Task: estimate the r2SCAN result for Ti2Os3Ge in P-3m1.
Answer: rigidity modulus 145 GPa and Young's modulus 370 GPa

Task: estimate the r2SCAN result for orthorhombic beryllium silicon nitride in Pna2_1.
Answer: rigidity modulus 187 GPa and Young's modulus 444 GPa

Task: estimate the r2SCAN result for MnFe4Co2Al in Pmma.
Answer: rigidity modulus 88 GPa and Young's modulus 223 GPa

Task: estimate the r2SCAN result for TiPd3 in I4/mmm.
Answer: rigidity modulus 73 GPa and Young's modulus 194 GPa

Q: What does r2SCAN give for MnFe3Pd5 in C2?
A: The rigidity modulus is 38 GPa and the Young's modulus is 107 GPa.

Q: What does r2SCAN+rVV10 give for HfNb3Se2 in Cm?
A: The rigidity modulus is 51 GPa and the Young's modulus is 130 GPa.

Q: What does r2SCAN give for LuSiBO5 in P2_1/c?
A: The rigidity modulus is 87 GPa and the Young's modulus is 218 GPa.

Q: What does r2SCAN+rVV10 give for PdSb2(PO4)2(P2O7)2 in R-3?
A: The rigidity modulus is 50 GPa and the Young's modulus is 118 GPa.

Task: estimate the r2SCAN result for Zr3TeO8 in P-1.
Answer: rigidity modulus 76 GPa and Young's modulus 192 GPa

Q: What does PBEsol give for hexagonal PtSn?
A: The rigidity modulus is 47 GPa and the Young's modulus is 128 GPa.

Task: estimate the r2SCAN+U result for BiCr8TiSn7As7O48 in C2.
Answer: rigidity modulus 116 GPa and Young's modulus 296 GPa

Task: estimate the r2SCAN+rVV10 result for Co2AuSe4 in Fd-3m.
Answer: rigidity modulus 29 GPa and Young's modulus 80 GPa

Task: estimate the r2SCAN+rVV10 result for KY2CuSe4 in Cmcm.
Answer: rigidity modulus 29 GPa and Young's modulus 74 GPa

Q: What does r2SCAN give for Na4Zr3O8 in P4132?
A: The rigidity modulus is 50 GPa and the Young's modulus is 121 GPa.

Task: estimate the r2SCAN+rVV10 result for Zn4In3Ga3As6Te4 in Pc.
Answer: rigidity modulus 31 GPa and Young's modulus 80 GPa

Task: estimate the PBEsol result for Sm2Tc3Ga in P63/mmc.
Answer: rigidity modulus 43 GPa and Young's modulus 117 GPa

Task: estimate the r2SCAN result for K2PdC2 in P-3m1.
Answer: rigidity modulus 16 GPa and Young's modulus 42 GPa

Task: estimate the PBEsol result for Ba3GeO in Cmcm.
Answer: rigidity modulus 17 GPa and Young's modulus 43 GPa

Task: estimate the r2SCAN result for Y7In3O2 in I4/mmm.
Answer: rigidity modulus 42 GPa and Young's modulus 106 GPa

Q: What does r2SCAN+U+rVV10 give for La10Cu7O22 in Cmmm?
A: The rigidity modulus is 66 GPa and the Young's modulus is 171 GPa.

Q: What does r2SCAN+U give for NiTi(BO3)2 in R-3?
A: The rigidity modulus is 100 GPa and the Young's modulus is 253 GPa.

Q: What does r2SCAN give for TiFe14Co26Ni4Cu2Ga16Ge in Pm?
A: The rigidity modulus is 89 GPa and the Young's modulus is 229 GPa.

Task: estimate the r2SCAN result for Y12Co5Al in Immm.
Answer: rigidity modulus 31 GPa and Young's modulus 79 GPa

Task: estimate the r2SCAN+rVV10 result for GdAg7ZnSn3Te4Se8 in P1.
Answer: rigidity modulus 9 GPa and Young's modulus 24 GPa